At the r2SCAN meta-GGA level, MgCd2Zn3Te6 [Cm] shows a formation energy of -0.63 eV/atom.